First-principles data

LAK on r²SCAN geometries predicts that an O atom (bonded to 2 In and 1 Ga; 3.96 Å from the defect) at interstitial H (charge -1; as H on metal; nearest metals In at 1.8 Å, Zn at 2.0 Å, Zn at 2.5 Å, Ga at 3.2 Å and Zn at 3.2 Å) in amorphous InGaZnO4 (cooled at 270 K/ps) (remark: such values missed their lab check; a learned potential made the glass; usually not the lowest form at this charge; includes a lasting rearrangement of the glass) has a NQCC C_Q for ¹⁷O of 5.23 MHz.